Computed values

C impurity at the coincidence interface of (111)-oriented Cu and (110)-oriented W, one solute atom per 1.11 nm², with W strained -0.3% and -2.3% to fit a 10:8 surface-cell match at 5.3° rotation
functional: RPBE
remark: not checked against measurements; an idealized interface, with no sites tried inside the W
segregation energy at the most stable site, relative to an interstitial site in bulk Cu (negative = favorable segregation): -1.96 eV

C at the coincidence interface of Cu(111) with C-terminated 3C-SiC(-1-1-1), solute coverage 1 atom per 0.72 nm², 13:9 coincidence cell, 13.9° rotation, SiC strained -1.4% and -1.4%
functional: RPBE
remark: not checked against measurements; an idealized interface, with no sites tried inside the SiC
segregation energy at the most stable site, relative to an interstitial site in bulk Cu (negative = favorable segregation): -0.63 eV

H at the Σ19 (331)[1-10] symmetric tilt grain boundary in fcc Cu, most stable interstitial site, one solute atom per 1.11 nm²
functional: DFT-r2SCAN
remark: this method missed its lab check
solute trapping energy relative to an interstitial site in bulk Cu, negative if trapped: -0.26 eV